Calculated properties

- InBN2 in R-3m: DFT (PBEsol) directional harmonic mean hole mass ⟨1/m_h*⟩⁻¹ 0.468 m_e
- boron trioxide (B2O3) in R-3c, +2% biaxial strain in the (0001) plane: r2SCAN meta-GGA (remark: doubtful) directional harmonic mean hole mass ⟨1/m_h*⟩⁻¹ 1.959 m_e
- MgCdZn2S4 in P3m1: DFT (PBEsol) directional harmonic mean hole mass ⟨1/m_h*⟩⁻¹ 0.607 m_e
- thallium manganese fluoride (TlMnF3) in Pm-3m, +2.25% uniaxial strain along [001]: r2SCAN meta-GGA (remark: doubtful) directional harmonic mean hole mass ⟨1/m_h*⟩⁻¹ 3.627 m_e
- K4ZnAs2 in R-3m: DFT-LDA (remark: doubtful) directional harmonic mean hole mass ⟨1/m_h*⟩⁻¹ 2.167 m_e
- AlB3N2P2 in R3m, at 6 GPa: DFT (PBEsol) directional harmonic mean hole mass ⟨1/m_h*⟩⁻¹ 0.410 m_e
- CdTiNSb in P3m1: DFT (PBE) directional harmonic mean hole mass ⟨1/m_h*⟩⁻¹ 0.963 m_e
- Y2ZrO5 in Cmcm: DFT (PBE) directional harmonic mean hole mass ⟨1/m_h*⟩⁻¹ 1.696 m_e
- Tl4Ga4SSe7 in P3m1: r²SCAN+D3(BJ) directional harmonic mean hole mass ⟨1/m_h*⟩⁻¹ 0.301 m_e
- Sc2CaHfO6 in R3: DFT (PBEsol) directional harmonic mean hole mass ⟨1/m_h*⟩⁻¹ 2.159 m_e
- ScInN2 in P3m1: DFT (PBEsol) directional harmonic mean hole mass ⟨1/m_h*⟩⁻¹ 0.408 m_e, VRH shear modulus G 117.3 GPa, Young's modulus (Voigt–Reuss–Hill average) 293.4 GPa, C11 383.7 GPa, C12 112.9 GPa, C13 100.8 GPa
- WSSe in Cm: GLLB-SC directional harmonic mean hole mass ⟨1/m_h*⟩⁻¹ 0.766 m_e
- LaYTaNbO8 in P2, +1.5% biaxial strain in the (001) plane, other dimensions held: DFT (PBEsol) directional harmonic mean hole mass ⟨1/m_h*⟩⁻¹ 1.843 m_e, elastic strain energy 5.117 meV atom⁻¹, direction-averaged in-plane stress σ_ip (positive for tension) 4.514 GPa
- monoclinic soda ash: mBJ (remark: doubtful) directional harmonic mean hole mass ⟨1/m_h*⟩⁻¹ 4.243 m_e
- In2SeS in P-6m2, -1% biaxial strain in the (0001) plane: r²SCAN+D3(BJ) directional harmonic mean hole mass ⟨1/m_h*⟩⁻¹ 0.316 m_e, elastic strain energy 1.728 meV atom⁻¹, direction-averaged in-plane stress σ_ip (positive for tension) -0.977 GPa
- TlGeI3 in R3m, +1.6% uniaxial strain along [0001], other dimensions held: GLLB-SC directional harmonic mean hole mass ⟨1/m_h*⟩⁻¹ 0.250 m_e
- Sc3InN4 in Cmmm, +1% uniaxial strain along [001]: revPBE directional harmonic mean hole mass ⟨1/m_h*⟩⁻¹ 0.419 m_e
- W3MoS6Se2 in Imm2: GFN1-xTB (tight binding) (remark: doubtful) directional harmonic mean hole mass ⟨1/m_h*⟩⁻¹ 1.041 m_e
- SnWO5 in Pmn21: DFT (PBE) directional harmonic mean hole mass ⟨1/m_h*⟩⁻¹ 3.288 m_e
- Cs2SnICl5 in I4mm: GLLB-SC directional harmonic mean hole mass ⟨1/m_h*⟩⁻¹ 1.434 m_e
- K3TeF in Pm-3m, +2.4% biaxial strain in the (001) plane: PBE+D3(BJ) directional harmonic mean hole mass ⟨1/m_h*⟩⁻¹ 0.674 m_e, elastic strain energy 5.246 meV atom⁻¹, direction-averaged in-plane stress σ_ip (positive for tension) 1.142 GPa
- MgGeTi2O6 in R3: rev-vdW-DF2 directional harmonic mean hole mass ⟨1/m_h*⟩⁻¹ 7.001 m_e
- Sc3Y2Al3N8 in Cm, -0.8% biaxial strain in the (010) plane: r2SCAN meta-GGA directional harmonic mean hole mass ⟨1/m_h*⟩⁻¹ 0.790 m_e, elastic strain energy 1.687 meV atom⁻¹, direction-averaged in-plane stress σ_ip (positive for tension) -2.792 GPa
- huntite-type LaFe3B4O12, +1.5% biaxial strain in the (0001) plane, other dimensions held: DFT (PBEsol) (remark: not the ground state; doubtful) directional harmonic mean hole mass ⟨1/m_h*⟩⁻¹ 2.548 m_e
- scandium niobate (ScNbO4) in P-4m2, on the lattice of YNbO4: TPSS (remark: doubtful) directional harmonic mean hole mass ⟨1/m_h*⟩⁻¹ 1.669 m_e
- lead(II) pyrophosphate (Pb2P2O7) in P21/c, +4.5% biaxial strain in the (001) plane: DFT (PBEsol) directional harmonic mean hole mass ⟨1/m_h*⟩⁻¹ 1.270 m_e, elastic strain energy 10.01 meV atom⁻¹, direction-averaged in-plane stress σ_ip (positive for tension) 2.224 GPa
- Sc2AlN3 in Immm: optB88-vdW directional harmonic mean hole mass ⟨1/m_h*⟩⁻¹ 0.405 m_e
- ScGaAl2N4 in P2/m: DFT (PBEsol) directional harmonic mean hole mass ⟨1/m_h*⟩⁻¹ 0.513 m_e, VRH shear modulus G 164.6 GPa, Young's modulus (Voigt–Reuss–Hill average) 401.1 GPa
- HfTi3O8 in P2/m: DFT (PBE) directional harmonic mean hole mass ⟨1/m_h*⟩⁻¹ 2.342 m_e
- yttria (Y2O3) in P21/m, -0.75% biaxial strain in the (010) plane: DFT-LDA directional harmonic mean hole mass ⟨1/m_h*⟩⁻¹ 1.147 m_e, elastic strain energy 1.715 meV atom⁻¹, direction-averaged in-plane stress σ_ip (positive for tension) -2.836 GPa
- Zr2HfSiO8 in I-4: DFT (PBEsol) directional harmonic mean hole mass ⟨1/m_h*⟩⁻¹ 2.117 m_e
- Ge2SiN4 in R3m: DFT (PBEsol) directional harmonic mean hole mass ⟨1/m_h*⟩⁻¹ 0.683 m_e